| Compound | Symmetry | System | Functional | Remark | E_vac − EF [eV] |
|---|---|---|---|---|---|
| TiSnSSe3 | - | Cl_S defect in a sheet, on 1 of 6 sublattice sites | DFT (PBE) | - | 5.77 |
| TaNbTe8(100) surface | P422, #89 | 13.0 Å thick film | DFT (LDA) | - | 4.91 |
| Zr2Ni(101) surface | I4/mcm, #140 | 10.0 Å thick film | DFT (r2SCAN) | - | 3.52 |
| MnSi2 | I4/mcm | (101) surface, 3.6 Å film | PW91 | doubtful | 4.70 |